Compound & Space group & System & Theory & Remark & Result \\
\hline
wurtzite-derived Mg2PN3 & - & N vacancy (VN), site 8b at 0.14 0.2 0.55 & r²SCAN with HSE06 band edges & further charges may be stable & transition level above valence band (+2/+1) 0.24 eV; transition level below conduction band (+2/+1) 4.82 eV; transition level above valence band (+1/0) 3.29 eV; transition level below conduction band (+1/0) 1.78 eV; transition level above valence band (0/-1) 4.13 eV; transition level below conduction band (0/-1) 0.94 eV \\
tetragonal ordered Mg0.75Cd0.25Te & No. 115 & Al at the Mg position (AlMg), site 2f at 0.5 0.5 0.25 & r²SCAN+rVV10 with HSE06 band edges & - & unpaired electrons (charge +1) 0.00; unpaired electrons (charge 0) 1; unpaired electrons (charge -1) 0.00 \\
MgHf2O5 & Cmcm & (001) surface, ending in half a plane of MgO over O, from the bulk band edges & HSE06 & - & ionization potential 7.05 eV \\
wurtz-stannite Cu2FeSiS4(110) & - & outermost layer FeS, subsurface CuS & r2SCAN & - & surface energy 0.38 J/m² \\
tetragonal Sr2CoScAsO3(001) & No. 129 & outermost layer O, subsurface Sr & r2SCAN & - & outer atoms move out from slab middle (O) -0.01 Å \\
perovskite LaInO3 & - & In vacancy (VIn), in the growth that favours it most & r²SCAN with HSE06 band edges & - & formation energy with Fermi level in mid gap 2.23 eV \\
orthorhombic Ca2MgNi2(101) & No. 71 & outermost layer Mg, subsurface Ca & r2SCAN & - & work function 3.23 eV \\
HfZrO4 & Pc & Al on Hf's site next to La on Zr's site, an ordered alloy & HSE06 & Al_Hf–La_Zr(0) can rearrange into a lower defect; the host may rearrange around Al_Hf–La_Zr(0); Al_Hf–La_Zr can rearrange into a lower defect & binding energy (positive if they attract) (Al_Hf(0) + La_Zr(0) → Al_Hf–La_Zr(0)) 1.44 eV \\